First-principles data

orthorhombic Zr₂RuRh intermetallic in Amm2 | DFT-LDA | N(E) within ~0.4 eV of EF: 0.527 states/eV per atom
monoclinic SnGe₃CSi₇ in Cm | r2SCAN meta-GGA | N(E) within ~0.4 eV of EF: 0.107 states/eV per atom
trigonal TiPt₃Si₆ (titanium platinum silicide) in P3m1, neutral missing Si atom (site 5 of 6), 30-atom cell | r2SCAN meta-GGA | N(E) within ~0.4 eV of EF: 0.366 states/eV per atom
trigonal Mg₂HfPt₃ intermetallic in P-3m1, neutral antisite Pt on the Hf sublattice, 36-atom cell | DFT (PBEsol) | N(E) within ~0.4 eV of EF: 0.449 states/eV per atom